fcc Cu Σ11 (113)[1$\bar{1}$0] symmetric tilt GB with Mn at the boundary, boundary loaded with 1.18 solute atoms per nm² by RPBE (remark: the same calculation in r2SCAN missed its lab check) -> segregation energy from its most stable site in bulk Cu (negative if bound) (most stable site) -0.07 eV